{"formula": "tetragonal RhIn2", "sg": "I4/mcm", "xc": "DFT-r2SCAN", "remark": "doubtful", "density of states N(E) averaged over approximately E_F ± 0.2 eV [states/eV per atom]": 0.481, "G_VRH [GPa]": 48.23, "Hill-averaged Young's modulus [GPa]": 125.9, "elastic modulus C11 [GPa]": 189.4, "elastic modulus C12 [GPa]": 37.55, "elastic modulus C13 [GPa]": 76.68}